Computed values

Hf2Si2O5N2 with an amorphous structure, reaction Hf-N + NH3 → Hf-NH2 + H-N of one molecule with one Hf-N bond, at one 2 Å bond picked as typical, with the attacked Hf bonded to 5 O and 1 N, and the leaving N to 2 Si and 1 Hf at angles of 100° and 139° to the bond, at the transition state; r2SCAN+rVV10 (remark: a learned potential made the glass; other bonds change too; the attacked bond doesn't fully break; a higher saddle may lie on the way); ν_imag (rest of the glass frozen): 507 cm⁻¹; Hf(attacked)–N(leaving) distance: 2.14 angstrom; interatomic distance from the attacked Hf center to the N of the reacting molecule: 2.35 angstrom; d(N_molecule–H_transferred): 1.30 angstrom; separation between the departing nitrogen and the hydrogen being transferred: 1.23 angstrom
Si36N22C28H54 model of a-SiCN:H at 39 at% H, reaction Si-C + H2 → Si-H + H-C of one molecule with one Si-C bond, transition-state structure for one Si–C bond (initially 1.95 Å) chosen for its low-lying TS, where the attacked Si has 2 N and 2 C neighbors and the leaving C has 1 H and 3 Si, at 85°, 108° and 122° to the bond; r2SCAN+rVV10 (remark: the glass is a bond-switching model); ν_imag (rest of the glass frozen): 490 cm⁻¹; Si(attacked)–C(leaving) distance: 3.31 angstrom; distance from the molecule-derived attacking H to the attacked Si site: 2.16 angstrom; distance between the attacking H of the molecule and the transferred H: 0.79 angstrom; separation between the departing carbon and the hydrogen being transferred: 1.96 angstrom
HfO2 with an amorphous structure, reaction Hf-O + NH3 → Hf-NH2 + H-O of one molecule with one Hf-O bond, at one 2.2 Å bond picked as typical, with the attacked Hf bonded to 6 O, and the leaving O to 4 Hf at angles of 99°, 102° and 105° to the bond, at the transition state; r2SCAN+rVV10 (remark: a learned potential made the glass; other bonds change too; the attacked bond doesn't fully break); ν_imag (rest of the glass frozen): 324 cm⁻¹; Hf(attacked)–O(leaving) distance: 2.33 angstrom; interatomic distance from the attacked Hf center to the N of the reacting molecule: 2.20 angstrom; d(N_molecule–H_transferred): 1.65 angstrom; separation between the departing oxygen and the hydrogen being transferred: 1.09 angstrom
H-free a-SiO_xC_y with 9 at.% C (cell composition Si42C10O64), reaction Si-C + HF → Si-F + H-C of one molecule with one Si-C bond, at one 1.89 Å bond picked as typical, with the attacked Si bonded to 2 O and 2 C, and the leaving C to 4 Si at angles of 82°, 112° and 120° to the bond, at the transition state; r2SCAN+rVV10 (remark: the glass is a bond-switching model); ν_imag (rest of the glass frozen): 962 cm⁻¹; Si(attacked)–C(leaving) distance: 2.12 angstrom; interatomic distance from the attacked Si center to the F of the reacting molecule: 1.95 angstrom; d(F_molecule–H_transferred): 1.19 angstrom; separation between the departing carbon and the hydrogen being transferred: 1.39 angstrom
methyl-terminated OSG (SiCOH) with Me/Si ≈ 0.67 (Si27C18O45H54 cell), reaction Si-CH3 + CH3OH → Si-OCH3 + CH4 of one molecule with one Si-CH3 bond, transition structure for one typical scissile bond (originally 1.83 Å), attack at Si bearing 3 O and 1 C, leaving-group C attached to 3 H and 1 Si at 109°, 111° and 112° to the intact bond; r2SCAN+rVV10 (remark: the glass is a bond-switching model); ν_imag (rest of the glass frozen): 1143 cm⁻¹; Si(attacked)–C(leaving) distance: 2.18 angstrom; interatomic distance from the attacked Si center to the O of the reacting molecule: 1.79 angstrom; d(O_molecule–H_transferred): 1.15 angstrom; separation between the departing carbon and the hydrogen being transferred: 1.44 angstrom
amorphous Si3N4, reaction Si-N + H2S → Si-SH + H-N of one molecule with one Si-N bond, at one 1.81 Å bond picked as typical, with the attacked Si bonded to 4 N, and the leaving N to 3 Si at angles of 114° and 125° to the bond, at the transition state; r2SCAN+rVV10 (remark: a learned potential made the glass; other bonds change too; the highest of 2 saddles; a higher saddle may lie on the way); ν_imag (rest of the glass frozen): 207 cm⁻¹; Si(attacked)–N(leaving) distance: 2.69 angstrom; interatomic distance from the attacked Si center to the S of the reacting molecule: 3.85 angstrom; d(S_molecule–H_transferred): 2.19 angstrom; separation between the departing nitrogen and the hydrogen being transferred: 1.04 angstrom
Si46N32C26H28 model of a-SiCN:H at 21 at% H, reaction Si-N + HF → Si-F + H-N of one molecule with one Si-N bond, at one 1.77 Å bond picked for a low transition state, with the attacked Si bonded to 1 H and 3 N, and the leaving N to 3 Si at angles of 113° and 116° to the bond, at the transition state; r2SCAN+rVV10 (remark: the glass is a bond-switching model); ν_imag (rest of the glass frozen): 110 cm⁻¹; Si(attacked)–N(leaving) distance: 1.87 angstrom; interatomic distance from the attacked Si center to the F of the reacting molecule: 2.31 angstrom; d(F_molecule–H_transferred): 1.51 angstrom; separation between the departing nitrogen and the hydrogen being transferred: 1.07 angstrom
Si4O5N2 with an amorphous structure, reaction Si-N + NH3 → Si-NH2 + H-N of one molecule with one Si-N bond, at one 1.76 Å bond picked as typical, with the attacked Si bonded to 3 O and 1 N, and the leaving N to 3 Si at angles of 111° and 119° to the bond, at the transition state; r2SCAN+rVV10 (remark: a learned potential made the glass; a higher saddle may lie on the way); ν_imag (rest of the glass frozen): 228 cm⁻¹; Si(attacked)–N(leaving) distance: 2.04 angstrom; interatomic distance from the attacked Si center to the N of the reacting molecule: 1.93 angstrom; d(N_molecule–H_transferred): 1.47 angstrom; separation between the departing nitrogen and the hydrogen being transferred: 1.12 angstrom
CaMgSi2O6 with an amorphous structure, reaction Mg-O + H2O → Mg-OH + H-O of one molecule with one Mg-O bond, at one 1.97 Å bond picked as typical, with the attacked Mg bonded to 6 O, and the leaving O to 1 Si, 1 Mg and 1 Ca at angles of 101° and 129° to the bond, at the transition state; r2SCAN+rVV10 (remark: a learned potential made the glass; other bonds change too; the attacked bond doesn't fully break); ν_imag (rest of the glass frozen): 309 cm⁻¹; Mg(attacked)–O(leaving) distance: 2.19 angstrom; interatomic distance from the attacked Mg center to the O of the reacting molecule: 1.97 angstrom; d(O_molecule–H_transferred): 1.90 angstrom; separation between the departing oxygen and the hydrogen being transferred: 0.98 angstrom
HfAl2O5 with an amorphous structure, reaction Al-O + NH3 → Al-NH2 + H-O of one molecule with one Al-O bond, at one 1.83 Å bond picked for a low transition state and for a low product, with the attacked Al bonded to 4 O, and the leaving O to 2 Al and 1 Hf at angles of 109° and 132° to the bond, at the transition state; r2SCAN+rVV10 (remark: a learned potential made the glass; other bonds change too); ν_imag (rest of the glass frozen): 415 cm⁻¹; Al(attacked)–O(leaving) distance: 2.73 angstrom; interatomic distance from the attacked Al center to the N of the reacting molecule: 1.88 angstrom; d(N_molecule–H_transferred): 1.22 angstrom; separation between the departing oxygen and the hydrogen being transferred: 1.21 angstrom
SiOCN glass (H atomic fraction 11%, model stoichiometry Si40O40N18C10H14), reaction Si-N + HCl → Si-Cl + H-N of one molecule with one Si-N bond, at one 1.72 Å bond picked as typical, with the attacked Si bonded to 2 O and 2 N, and the leaving N to 3 Si at angles of 122° and 127° to the bond, at the transition state; r2SCAN+rVV10 (remark: the glass is a bond-switching model; the attacked bond doesn't fully break); ν_imag (rest of the glass frozen): 874 cm⁻¹; Si(attacked)–N(leaving) distance: 1.81 angstrom; interatomic distance from the attacked Si center to the Cl of the reacting molecule: 2.85 angstrom; d(Cl_molecule–H_transferred): 1.64 angstrom; separation between the departing nitrogen and the hydrogen being transferred: 1.27 angstrom
Si44N62H26 supercell representing amorphous SiN:H with 20 at% H, reaction Si-H + H2S → Si-SH + H2 of one molecule with one Si-H bond, at one 1.48 Å bond picked as typical, with the attacked Si bonded to 2 H and 2 N, and the leaving H to 1 Si, at the transition state; r2SCAN+rVV10 (remark: the glass is a bond-switching model; other bonds change too); ν_imag (rest of the glass frozen): 458 cm⁻¹; Si(attacked)–H(leaving) distance: 1.80 angstrom; interatomic distance from the attacked Si center to the S of the reacting molecule: 2.97 angstrom; d(S_molecule–H_transferred): 1.97 angstrom; distance between the leaving H and the transferred H: 0.84 angstrom
Ga2O3 with an amorphous structure, reaction Ga-O + H2O → Ga-OH + H-O of one molecule with one Ga-O bond, at the saddle point of the reaction at a single typical 1.84 Å bond, target Ga 5-fold coordinated by O, leaving O 3-fold by Ga at 99° and 129° to the bond; r2SCAN+rVV10 (remark: a learned potential made the glass; other bonds change too; the attacked bond doesn't fully break); ν_imag (rest of the glass frozen): 893 cm⁻¹; Ga(attacked)–O(leaving) distance: 2.06 angstrom; interatomic distance from the attacked Ga center to the O of the reacting molecule: 2.04 angstrom; d(O_molecule–H_transferred): 1.30 angstrom; separation between the departing oxygen and the hydrogen being transferred: 1.16 angstrom
B- and P-doped silica glass with B:P:Si = 3:2:14 (simulated as Si28B6P4O75), reaction B-O + HCl → B-Cl + H-O of one molecule with one B-O bond, at the saddle point for cleavage of one representative 1.36 Å bond between the attacked B, bound to 3 O, and the leaving O, bridging 1 B and 1 Si at 137°; r2SCAN+rVV10 (remark: the glass is a bond-switching model; the attacked bond doesn't fully break); ν_imag (rest of the glass frozen): 593 cm⁻¹; B(attacked)–O(leaving) distance: 1.47 angstrom; interatomic distance from the attacked B center to the Cl of the reacting molecule: 2.65 angstrom; d(Cl_molecule–H_transferred): 1.77 angstrom; separation between the departing oxygen and the hydrogen being transferred: 1.12 angstrom
amorphous SiBCN with 8% H (modelled as Si28B24N54C8H10), reaction B-N + NH3 → B-NH2 + H-N of one molecule with one B-N bond, at one 1.46 Å bond picked for a low transition state, with the attacked B bonded to 1 N and 2 C, and the leaving N to 1 B and 2 Si at angles of 98° and 130° to the bond, at the transition state; r2SCAN+rVV10 (remark: the glass is a bond-switching model; the attacked bond doesn't fully break); ν_imag (rest of the glass frozen): 1400 cm⁻¹; B(attacked)–N(leaving) distance: 1.62 angstrom; interatomic distance from the attacked B center to the N of the reacting molecule: 1.57 angstrom; d(N_molecule–H_transferred): 1.39 angstrom; separation between the departing nitrogen and the hydrogen being transferred: 1.23 angstrom
amorphous Si40C44H60 (SiC:H, [H] = 42 at.%), reaction Si-Si + HCl → Si-Cl + H-Si of one molecule with one Si-Si bond, at one 2.49 Å bond picked for a low product, with the attacked Si bonded to 1 H, 2 C and 1 Si, and the leaving Si to 3 C and 1 Si at angles of 98°, 107° and 135° to the bond, at the transition state; r2SCAN+rVV10 (remark: the glass is a bond-switching model; the highest of 3 saddles); ν_imag (rest of the glass frozen): 680 cm⁻¹; Si(attacked)–Si(leaving) distance: 3.19 angstrom; interatomic distance from the attacked Si center to the Cl of the reacting molecule: 3.25 angstrom; d(Cl_molecule–H_transferred): 1.54 angstrom; separation between the departing silicon and the hydrogen being transferred: 3.14 angstrom
hydrogenated silicon-rich silicon nitride (SRN, a-SiN:H, H atomic fraction 13%) represented by Si52N56H16, reaction Si-Si + HF → Si-F + H-Si of one molecule with one Si-Si bond, at one 2.33 Å bond picked as typical, with the attacked Si bonded to 3 N and 1 Si, and the leaving Si to 2 N and 2 Si at angles of 102°, 111° and 134° to the bond, at the transition state; r2SCAN+rVV10 (remark: the glass is a bond-switching model; other bonds change too); ν_imag (rest of the glass frozen): 332 cm⁻¹; Si(attacked)–Si(leaving) distance: 2.40 angstrom; interatomic distance from the attacked Si center to the F of the reacting molecule: 2.45 angstrom; d(F_molecule–H_transferred): 1.43 angstrom; separation between the departing silicon and the hydrogen being transferred: 1.65 angstrom
non-crystalline SiOₓ of composition x = 1.75 (Si40O70 cell), reaction Si-O + HF → Si-F + H-O of one molecule with one Si-O bond, at one 1.63 Å bond picked for a low product, with the attacked Si bonded to 4 O, and the leaving O to 2 Si at an angle of 139° to the bond, at the transition state; r2SCAN+rVV10 (remark: the glass is a bond-switching model); ν_imag (rest of the glass frozen): 456 cm⁻¹; Si(attacked)–O(leaving) distance: 1.81 angstrom; interatomic distance from the attacked Si center to the F of the reacting molecule: 1.93 angstrom; d(F_molecule–H_transferred): 1.18 angstrom; separation between the departing oxygen and the hydrogen being transferred: 1.18 angstrom
methylated silica glass (SiCOH) with equal numbers of methyl groups and Si atoms (simulation cell Si22C22O33H66), reaction Si-O + NH3 → Si-NH2 + H-O of one molecule with one Si-O bond, at the TS for a typical Si–O bond with length 1.63 Å and Si–O–Si angle 148°, attacked Si having 3 O and 1 C neighbors, leaving O having 2 Si; r2SCAN+rVV10 (remark: the glass is a bond-switching model); ν_imag (rest of the glass frozen): 163 cm⁻¹; Si(attacked)–O(leaving) distance: 2.39 angstrom; interatomic distance from the attacked Si center to the N of the reacting molecule: 1.87 angstrom; d(N_molecule–H_transferred): 1.07 angstrom; separation between the departing oxygen and the hydrogen being transferred: 1.60 angstrom
a-SiO2 with OH:Si = 1:6 (Si36O75H6 cell), reaction Si-OH + HCl → Si-Cl + H2O of one molecule with one Si-OH bond, at one 1.62 Å bond picked as typical, with the attacked Si bonded to 4 O, and the leaving O to 1 H and 1 Si at an angle of 114° to the bond, at the transition state; r2SCAN+rVV10 (remark: the glass is a bond-switching model; the highest of 2 saddles); ν_imag (rest of the glass frozen): 137 cm⁻¹; Si(attacked)–O(leaving) distance: 2.37 angstrom; interatomic distance from the attacked Si center to the Cl of the reacting molecule: 2.11 angstrom; d(Cl_molecule–H_transferred): 2.34 angstrom; separation between the departing oxygen and the hydrogen being transferred: 0.97 angstrom
P-doped amorphous SiO2 (PSG) with eight Si atoms for every P atom (simulation cell Si32P4O74), reaction P-O + H2 → P-H + H-O of one molecule with one P-O bond, at one 1.58 Å bond picked for a low transition state, with the attacked P bonded to 4 O, and the leaving O to 1 P and 1 Si at an angle of 143° to the bond, at the transition state; r2SCAN+rVV10 (remark: the glass is a bond-switching model; the highest of 2 saddles; the H passes by way of another atom; a higher saddle may lie on the way); ν_imag (rest of the glass frozen): 1390 cm⁻¹; P(attacked)–O(leaving) distance: 1.57 angstrom; distance from the molecule-derived attacking H to the attacked P site: 1.92 angstrom; distance between the attacking H of the molecule and the transferred H: 1.13 angstrom; separation between the departing oxygen and the hydrogen being transferred: 2.64 angstrom
Al2O3 with an amorphous structure, reaction Al-O + H2 → Al-H + H-O of one molecule with one Al-O bond, transition state at one 1.72 Å bond chosen for its low TS energy, attacked Al coordinated by 4 O, leaving O by 3 Al at 127° and 148° to that bond; r2SCAN+rVV10 (remark: a learned potential made the glass; other bonds change too; the attacked bond doesn't fully break; a higher saddle may lie on the way); ν_imag (rest of the glass frozen): 267 cm⁻¹; Al(attacked)–O(leaving) distance: 1.71 angstrom; distance from the molecule-derived attacking H to the attacked Al site: 2.46 angstrom; distance between the attacking H of the molecule and the transferred H: 1.10 angstrom; separation between the departing oxygen and the hydrogen being transferred: 1.15 angstrom
fluorosilicate glass (SiOF) with 7% F (modelled as Si36F8O68), reaction Si-F + HBr → Si-Br + HF of one molecule with one Si-F bond, at one 1.57 Å bond picked as typical, with the attacked Si bonded to 1 F and 3 O, and the leaving F to 1 Si, at the transition state; r2SCAN+rVV10 (remark: the glass is a bond-switching model); ν_imag (rest of the glass frozen): 418 cm⁻¹; Si(attacked)–F(leaving) distance: 1.83 angstrom; interatomic distance from the attacked Si center to the Br of the reacting molecule: 2.55 angstrom; d(Br_molecule–H_transferred): 1.64 angstrom; separation between the departing fluorine and the hydrogen being transferred: 1.20 angstrom
SrTiO3 with an amorphous structure, reaction Sr-O + H2O → Sr-OH + H-O of one molecule with one Sr-O bond, at one 2.76 Å bond picked for a low transition state, with the attacked Sr bonded to 7 O, and the leaving O to 2 Ti and 2 Sr at angles of 93°, 95° and 135° to the bond, at the transition state; r2SCAN+rVV10 (remark: a learned potential made the glass; other bonds change too; the attacked bond doesn't fully break); ν_imag (rest of the glass frozen): 446 cm⁻¹; Sr(attacked)–O(leaving) distance: 2.73 angstrom; interatomic distance from the attacked Sr center to the O of the reacting molecule: 2.78 angstrom; d(O_molecule–H_transferred): 1.28 angstrom; separation between the departing oxygen and the hydrogen being transferred: 1.19 angstrom